According to r2SCAN+rVV10, tetragonal AgCuCdSnSe4 [I-4] (remark: may be too low, without LO-TO splitting) has a frequency of the highest phonon mode of 230 cm⁻¹.